DFT results

1. a-InGaO (In:Ga = 1:2), O atom (bonded to 1 In and 2 Ga; 3.85 Å from the defect) at an O vacancy (charge +2; the missing O was bonded to 1 In and 2 Ga; nearest metals Ga at 2.1 Å, Ga at 2.2 Å, In at 2.9 Å, In at 3.3 Å and Ga at 3.4 Å): LAK on r2SCAN geometries (remark: such values missed their lab check; a learned potential made the glass) ¹⁷O quadrupolar coupling constant C_Q 5.15 MHz
2. AlN(10-10) with each topmost Al capped by one OH and each topmost N by one H, etch step *Al + *OH + HCl(g) + H2O(g) → *Al-Cl + H2O(g) + H2O(g) (HCl turning OH into H2O, with H2O as the proton's relay), 0.93 nm² supercell: r2SCAN+rVV10 (remark: the surface is metastable, as it has a lower form) calculated initial thin-slab band gap including surface states 5.09 eV, calculated HOMO–LUMO gap of the thin slab after the step (including surface states, any gaseous product removed) 5.12 eV
3. baddeleyite (ZrO2), silicon-for-zirconium substitution complexed with hydrogen in an interstitial position, charge 0, spin 1/2, about C1 symmetry, nucleus: Zr with 7 O at 2.04 to 2.27 Å, 3.37 Å from the atom with the most spin: r2SCAN on HSE06 geometries (remark: this charge is never the stable one; the isotropic part lacks core polarization; in a test radical the isotropic part was over 25% off the all-electron value) Zr-91 spin-dipolar hyperfine constant A_dip (A∥ = A_iso + 2A_dip) -1.07 MHz
4. H-occupied O vacancy in amorphous In-Sb oxide with In:Sb = 5:1, charge +1, H coordinated by Sb at 1.75 Å and In at 2.23 Å, nearest-neighbour O of H at 2.40 Å: DFT-r2SCAN (remark: a learned potential made the glass; this method's wavenumbers just missed their lab check) maximum harmonic vibrational wavenumber of H 1766 cm-1, QB(H) -0.39 e
5. amorphous In-Ga-Zn-O (In:Ga:Zn = 1:4:1), O atom (bonded to 2 In and 1 Ga; 3.68 Å from the defect) at an O vacancy (charge 0; the missing O was bonded to 3 Ga; nearest metals Ga at 1.4 Å, Ga at 1.7 Å, Ga at 2.0 Å, Ga at 3.3 Å and Ga at 3.7 Å): DFT-r2SCAN (remark: not checked against measurements; a learned potential made the glass; includes a lasting rearrangement of the glass; with the core hole its sign may differ) O 1s XPS binding energy shift (initial-state approximation) referenced to the mean of all O sites in the defect-free film -0.72 eV, ΔEB(O 1s, initial state) with respect to the same site in the defect-free cell -0.55 eV
6. substitutional H replacing one Si atom at a depth of 5.1 Å beneath the Si-terminated C49-TiSi2(021) surface, axes a < c < b, H sits at the side of the vacancy, whose formation is included: RPBE on rescaled rev-vdW-DF2 geometries (remark: the same calculation in rev-vdW-DF2 missed its lab check on pure metals; the real surface would probably be partly covered by its own adatoms) E_subst(H_Si) relative to ½ H2(g) and Si(s) 1.91 eV
7. Cu(111): SiHOC(CF3)(CHC(CF3)(O))* -> SiOC(CF3)(CHC(CF3)(O))* + H*: harmonic transition-state theory on RPBE//rev-vdW-DF2 (remark: a lower path, on which other bonds change too, may exist) base-10 logarithm of the forward reaction rate constant in s⁻¹ at 200 °C 8.3, base-10 logarithm of the forward reaction rate constant in s⁻¹ at 300 °C 9.2, base-10 logarithm of the forward reaction rate constant in s⁻¹ at 400 °C 9.9, log₁₀(k_−1/s⁻¹), reverse step, per site with θ = 1 for each reacting adsorbate, T = 300 °C 9.7
8. hydroxylated α-Al2O3(0001), with 15.3 bridging OH per nm², surface O atom (bonded to H and 2 Al, and to Al of the adsorbate; donating 2 H bonds to O; level with the adsorbate-free surface's top heavy atom; one of 2 alike) beside the adsorbed product of the step O-AlMe2* → O-Al(CH2)* + CH4 (earlier: AlMe3 monomer binds at O-H and loses Me as CH4), coverage 0.73 per nm²: r2SCAN on r2SCAN+rVV10 geometries (remark: the product may have lower forms) O Bader charge (ground state) -1.57 e, Bader charge on core-ionised O, counting the hole's positive charge -0.98 e, highest minus lowest initial-state O 1s core-level shift (CLS) among like atoms 0.30 eV
9. H-terminated Si(100)-(2×1) (one H per dimer atom), band of the rock of CH3 bonded to O (mixed with the O-C stretch of CH3 bonded to O; 7 modes per cell) at the reacting site after the step Si-H* + Hf(OMe)4 → Si-Hf(OMe)3* + MeOH, 1.2 nm² supercell: rev-vdW-DF2 (remark: not checked against measurements; the product may have lower forms) out-of-plane IR intensity per cell 6.1 km/mol
10. Ge at the Σ7 (321)[-111] STGB of bcc Mo, minimum-energy interstitial configuration, one solute per 0.93 nm²: DFT-r2SCAN (remark: this method missed its lab check) E_seg relative to a substitutional site in bulk Mo (negative if bound) 0.15 eV
11. GaSb (110) surface, otherwise clean, reaction AsH2* → AsH* + H* (decomposition of an adsorbed fragment; the group's H moves to a surface Sb atom that is three or more bonds from its site, and its As atom bonds to a surface Ga atom that is two bonds from its site) at two bonded surface atoms (Ga-AsH2 and Sb-H), surface cell area 1.58 nm²: rev-vdW-DF2//r2SCAN+rVV10 (remark: not checked against measurements; the surface rearranged as it relaxed) reaction energy 1.15 eV, best-site reaction energy to the product, among the sites sampled 0.36 eV
12. Co in Fm-3m, freestanding nanowire (growth direction [110], diameter 0.87 nm), temperature 300 K, axial current flow, 14 atoms in the 1D unit cell: RPBE on rescaled PBEsol geometries (remark: not checked against measurements; a lower magnetic state may have been missed) conductance in the ballistic limit 10.6 G₀, conductance per unit cross-section in the ballistic limit 1.31 ×10¹⁵ S/m², ratio of ballistic conductance per cross-sectional area to that of the bulk 0.824, conductivity relative to bulk at the same constant relaxation time 0.958, ratio of majority-spin to total ballistic conductance 47 %